Calculated properties

HfTi3O8 (#3), under biaxial strain of +0.75% in the (001) plane by GFN1-xTB (tight binding) → cell volume per atom 9.8 Å^3/atom
NbW3S2Se6 (#156), under biaxial strain of +2.4% in the (0001) plane by r2SCAN+D3(BJ) → DOS near EF (about ±0.4 eV) 0.213 states/eV per atom, E_strained − E_unstrained 17.54 meV/atom, average in-plane stress (tensile positive) 5.576 GPa
platinum disulphide (PtS2) (#164), (0001) biaxial strain, ε∥ = +2%, ε⊥ = 0 by GFN1-xTB (tight binding) → E_strained − E_unstrained 7.146 meV/atom, average in-plane stress (tensile positive) 3.259 GPa
4H-gallium monoselenide by PBE+D3(BJ) → CBM effective mass 0.11 m_0 [experimental value: GaSe (phase not stated): electron mass 0.17 m_e (in the basal plane, direct-gap conduction band minimum)]